Q: What does PBE+D3(BJ) give for monoclinic SnPt₂S₃Se₃ [Cm]?
A: The formation energy is -0.42 eV/atom.

Q: What does SevenNet-0 (machine-learned potential) give for a (110)-oriented zinc-blende GaN surface [F4̄3m] (7.9-Å-thick slab)?
A: The surface energy is 1.58 J/m2.

Task: estimate the SCAN result for a (101̄0)-oriented hexagonal PbZnSSe surface [P6₃mc] (10.2-Å-thick slab).
Answer: ionization energy 5.44 eV

Task: estimate the DFT-PBEsol result for a (001)-oriented monoclinic CoPdSi₂ surface [P2₁] (9.3-Å-thick slab).
Answer: work function 4.80 eV

Q: What does PBE+D3 give for a (112̄0)-oriented rhombohedral ordered In₀.₅Ga₀.₅P₀.₇₅As₀.₂₅ surface [R3m] (8.2-Å-thick slab)?
A: The electron affinity is 3.92 eV.

Task: estimate the DFT-r2SCAN result for a (110)-oriented MgO surface (11.9-Å-thick slab).
Answer: electron affinity 2.16 eV
As measured, MgO (Fm-3m) has an electron affinity of 1 eV.

Task: estimate the r2SCAN+rVV10 result for monoclinic LaYGeI₂ [P2/m].
Answer: formation energy -1.63 eV/atom

Task: estimate the DFT-PBEsol result for TaC [F-43m].
Answer: lattice constant a 4.794 Å, density 11.63 g/cm³, mean distance to the nearest neighbour 2.076 Å and shortest distance between two atoms 2.076 Å
When TaC (NaCl type, Fm-3m) is measured, the density is 14.49 g/cm³.

Q: What does DFT (LDA) give for orthorhombic BaSrTiNbO₆ [Pmmm]?
A: The density of states within about 0.4 eV of the Fermi level is 0.216 states/eV per atom.

Task: estimate the r2SCAN0+D4 result for the (11-20) surface of InGa2Al2Sb5 [R3m] (6.6 Å film) (remark: doubtful: the step to a band edge, which was taken from another method's bands, may not hold here).
Answer: calculated smallest direct gap 1.486 eV

Task: estimate the DFT-HSE06 result for monoclinic ordered Hf₀.₅Ti₀.₅O₂ [Pc].
Answer: calculated band gap 4.06 eV
When Hf0.5Ti0.5O2 (orthorhombic, Pbcn) is measured, the optical gap is 3.42 eV (film, as deposited, indirect allowed transition, XPS Hf:Ti 0.48:0.52, optical absorption).

Task: estimate the DFT-PBE result for a (112̄0)-oriented hexagonal MoRu surface [P6̄m2] (8.2-Å-thick slab) (remark: doubtful: it includes the strain energy of another functional's geometry).
Answer: surface energy 2.56 J/m2